initially bare wurtzite ZnO(10-10), after adsorbing 17.9 H per nm², 1.34 nm² cell by r²SCAN+rVV10 (remark: a rebuilt layer, which a real surface needn't reach; from a provisional projection) => pre-modification mean ICOHP of the back bonds to Zn that survive, at surface O that becomes bonded to 1 added H -2.47 eV, back-bond strength as mean ICOHP after modification, intact O–Zn bonds of surface O bonded to 1 added H -1.95 eV